Calculated properties

Q: What does DFT (r2SCAN) give for diffusion of C along the Σ3 (112) symmetric tilt grain boundary with a [1-10] tilt axis in bcc Mo (remark: this method missed its lab check)?
A: The segregation energy, E_seg, with respect to the most stable bulk site in Mo (negative for attraction) is -1.34 eV.